amorphous Al2O3 with 7.2 OH/nm², reaction O-H* + MoOCl4 → O-MoOCl3* + HCl at a full inhibitor layer of acetic acid (bound by AcOH + OH* → C2H3O2* + H2O; 5.4 per nm²), in-plane cell area 1.11 nm²; HSE06-D3(BJ)//r²SCAN+rVV10 (remark: not checked against measurements; one patch of a glass that a learned potential made; the reference layer relaxed to a lower form; the slab has a lower form); transition-state energy (relative to the separated reactants) 2.08 eV; activation barrier (from the adsorbed state) 3.08 eV; shift of the transition-state energy by the inhibitor (inhibited less uninhibited surface, each at its best site) 3.46 eV; reaction energy (from the separated reactants to the adsorbed products) 0.55 eV; reaction energy (from the separated reactants to the separated products) 0.93 eV
clean Mo(110) surface, reaction Mo(NtBu)2(NMe2)2 → Mo(NtBu)2(NMe2)* + NMe2* (Mo(NtBu)2(NMe2)2 = bis(tert-butylimido)bis(dimethylamido)molybdenum) at a full inhibitor layer of pyridine (bound by pyridine → C5H4N* + ½ H2; 4.6 per nm²), less one molecule per cell,, in-plane cell area 1.54 nm²; r²SCAN+rVV10 (remark: not checked against measurements; from a constrained structure, not a true saddle; the top may be a constrained point on the way into the layer); transition-state energy (relative to the separated reactants) 1.39 eV; shift of the transition-state energy by the inhibitor (inhibited less uninhibited surface, each at its best site) 6.04 eV
pristine TiN(100), reaction RuCp2 → C10H9Ru* + H* (by C-H scission, with the H going to the surface's N; RuCp2 = bis(cyclopentadienyl)ruthenium) at a full inhibitor layer of pyridine (bound by pyridine → C5H4N* + ½ H2; 4.5 per nm²), in-plane cell area 1.78 nm²; optB88-vdW//r²SCAN+rVV10 (remark: not checked against measurements; from a constrained structure, not a true saddle); transition-state energy (relative to the separated reactants) 3.47 eV; activation barrier (from the adsorbed state) 4.21 eV; shift of the transition-state energy by the inhibitor (inhibited less uninhibited surface, each at its best site) 3.16 eV
Cu2O(100) with 5.6 bridging OH per nm² (a model of copper's native oxide), reaction O-H* + HfCl4 → O-HfCl3* + HCl at a full inhibitor layer of aniline (bound by aniline + OH* → C6H6N* + H2O; 4.2 per nm²), 1.43 nm² cell; optB88-vdW//r²SCAN+rVV10 (remark: not checked against measurements); transition-state energy (relative to the separated reactants) 1.39 eV; activation barrier (from the adsorbed state) 1.93 eV; shift of the transition-state energy by the inhibitor (inhibited less uninhibited surface, each at its best site) 2.07 eV; reaction energy (from the separated reactants to the adsorbed products) 1.24 eV; reaction energy (from the separated reactants to the separated products) 0.91 eV